sphalerite zinc telluride, point defect F_Te, charge state +1, F relaxed off-center by PBEsol (partly with r2SCAN force constants) + T-matrix (remark: not checked against measurements; the defect's scattering is probably a little low; a charged defect's resonance can depend on the cell's size) -> lowest phonon scattering resonance frequency (sharp or broad) from phase-shift analysis 2.3 THz